PET-OMat-S (machine-learned potential) run on SnSi₂Ge₃ [P3m1], Ge_Sn⁰ center (site 1 of 2), 48-atom cell, from the pure elements finished: formation energy = -0.31 eV